Calculated properties

IrO2 (P42/mnm), Cr substituting for Ir, 1 in 8 / BLYP (remark: doubtful) / total spin moment per cell 1.542 Bohr magnetons
ordered W0.75Mo0.25S2 (P-6m2), Cu_i[0], 48-atom cell, from the pure elements / vdW-DF-cx (remark: doubtful: it includes the strain energy of another functional's geometry) / formation energy 2.1 eV